DFT results

According to DD-r²SCAN, W on Hf's site in monoclinic HfO2 (P21/c) (net spin 0 μB at charge +2 and 1 μB at charge +1) (remark: the host also self-traps holes; such values missed their lab check) has a vertical emission energy for radiative capture of a hole by the defect in charge state +1 of 2.19 eV and an E$_{abs}$ for hole photoemission to the valence band from q = +2 (vertical) of 4.11 eV.